vdW-DF2 predicts that monoclinic YAgSnTe₃(1 1 0) surface (space group P2₁/m, monoclinic) (7.6 Å slab) (remark: doubtful: it includes the strain energy of another functional's geometry) has a surface energy of 0.27 J/m².

SOGGA predicts that monoclinic Hf₄Zr₂CN₅(0 1 0) surface (space group C2/m, monoclinic) (14.5 Å slab) (remark: doubtful: it includes the strain energy of another functional's geometry) has a surface energy of 3.16 J/m².

GGA-PBEsol predicts that the (110) surface of Pd7SnP2 (space group Fmmm) (4.0 Å film) has a surface energy of 1.35 J/m².

PET-MAD-S 1.6 (machine-learned potential) predicts that orthorhombic BaIn(0 0 1) surface (space group Cmcm, orthorhombic) (8.2 Å slab) has a surface energy of 0.51 J/m².

WC gives monoclinic Pt₅Cu(1 1 0) surface (space group C2/m, monoclinic) (10.7 Å slab) (remark: doubtful: it includes the strain energy of another functional's geometry) a surface energy of 2.31 J/m².

HSE gives the (110) surface of cubic Rb3Bi (space group Fm-3m) (15.8 Å film) a surface energy of 0.21 J/m².

vdW-DF3-opt1 gives tetragonal LaY₂Sc₂(1 0 0) surface (space group P4/mbm, tetragonal) (9.1 Å slab) (remark: doubtful: it includes the strain energy of another functional's geometry) a surface energy of 1.03 J/m².

HSE gives monoclinic LaY₂Ni₄Zn₂(0 1 0) surface (space group C2/m, monoclinic) (6.2 Å slab) (remark: doubtful: it includes the strain energy of another functional's geometry) a surface energy of 1.34 J/m².

HISS gives orthorhombic Pd₄Au₃(0 1 0) surface (space group Immm, orthorhombic) (9.9 Å slab) (remark: doubtful: it includes the strain energy of another functional's geometry) a surface energy of 1.35 J/m².

GGA-PBEsol gives tetragonal Ir₃Rh₅(1 1 0) surface (space group P4/mmm, tetragonal) (5.7 Å slab) a surface energy of 3.01 J/m².

PET-MAD-S 1.6 (machine-learned potential) gives rhombohedral NaInSe₂(112̄0) surface (space group R3̄m, rhombohedral) (9.9 Å slab) a surface energy of 0.50 J/m².

PET-OMat-S (machine-learned potential) gives tetragonal PdCd(1 1 0) surface (space group P4/mmm, tetragonal) (10.6 Å slab) a surface energy of 0.92 J/m².

HISS predicts that LiNbO3-type magnesium metatitanate(112̄0) surface (space group R3c, rhombohedral) (5.1 Å slab) (remark: doubtful: it includes the strain energy of another functional's geometry) has a surface energy of 1.40 J/m².

LDA predicts that tetragonal Cs₂CuBrCl₆(1 0 0) surface (space group I4/mmm, tetragonal) (15.0 Å slab) (remark: doubtful: it includes the strain energy of another functional's geometry) has a surface energy of 0.21 J/m².

GGA-PBEsol predicts that tetragonal Ta₅W₄(1 1 0) surface (space group I4/mmm, tetragonal) (6.8 Å slab) has a surface energy of 3.05 J/m².

GGA-PBEsol gives the (110) surface of V2MoCr (space group P4/mmm) (6.3 Å film) a surface energy of 3.13 J/m².

r²SCAN predicts that tetragonal HfFeGe(1 0 0) surface (space group I4/mmm, tetragonal) (5.6 Å slab) (remark: doubtful: it includes the strain energy of another functional's geometry) has a surface energy of 2.37 J/m².

GGA-PBEsol predicts that orthorhombic Mg₂Y₂Cu(1 0 0) surface (space group Ibam, orthorhombic) (6.4 Å slab) has a surface energy of 1.18 J/m².

SevenNet-l3i5 (machine-learned potential) predicts that monoclinic Cs₂Cd₂SnTe₄(0 1 0) surface (space group C2/m, monoclinic) (9.3 Å slab) has a surface energy of 0.16 J/m².

PBEsol+D3(BJ) predicts that tetragonal Cs₂MgSnTe₄(1 0 0) surface (space group I4̄2m, tetragonal) (9.0 Å slab) (remark: doubtful: it includes the strain energy of another functional's geometry) has a surface energy of 0.39 J/m².

GGA-PBEsol gives the (110) surface of TaRuFeAl (space group F-43m) (8.5 Å film) (remark: doubtful) a surface energy of 2.95 J/m².

r²SCAN predicts that orthorhombic BaNiO₂(1 0 0) surface (space group Cmcm, orthorhombic) (14.1 Å slab) has a surface energy of 1.31 J/m².

OFR2 gives tetragonal TiGa₂(0 0 1) surface (space group I4₁/amd, tetragonal) (12.1 Å slab) (remark: doubtful: it includes the strain energy of another functional's geometry) a surface energy of 1.41 J/m².

mBEEF gives trigonal ScPbIO₆(112̄0) surface (space group P312, trigonal) (5.4 Å slab) (remark: doubtful: it includes the strain energy of another functional's geometry) a surface energy of 1.02 J/m².

r²SCAN predicts that tetragonal SrPtAl₂Si(1 0 0) surface (space group I4mm, tetragonal) (10.5 Å slab) has a surface energy of 1.18 J/m².

r²SCAN predicts that the (100) surface of Ag2Zn8Ga (space group C2/m) (6.7 Å film) has a surface energy of 0.94 J/m².

optPBE-vdW gives a (112̄0)-oriented surface of rhombohedral SrGe₂ (strontium digermanide) (space group R3̄m, rhombohedral) (4.1 Å slab) (remark: doubtful: it includes the strain energy of another functional's geometry) a surface energy of 0.67 J/m².

LDA predicts that hexagonal Sc₄InGaN₂(112̄0) surface (space group P6̄m2, hexagonal) (6.4 Å slab) (remark: doubtful: it includes the strain energy of another functional's geometry) has a surface energy of 1.65 J/m².

r²SCAN gives tetragonal Au₄Ag₃Al(1 1 0) surface (space group P4/mmm, tetragonal) (8.4 Å slab) a surface energy of 0.98 J/m².

rMS-RPBEl gives tetragonal SrScIn(1 0 0) surface (space group P4/nmm, tetragonal) (7.4 Å slab) (remark: doubtful: it includes the strain energy of another functional's geometry) a surface energy of 0.86 J/m².

PET-OMat-S (machine-learned potential) gives tetragonal CrPt₅(1 1 0) surface (space group P4/mmm, tetragonal) (7.7 Å slab) a surface energy of 2.06 J/m².

HISS gives orthorhombic GaAlBAs₃(1 0 0) surface (space group Imm2, orthorhombic) (3.8 Å slab) (remark: doubtful: it includes the strain energy of another functional's geometry) a surface energy of 0.63 J/m².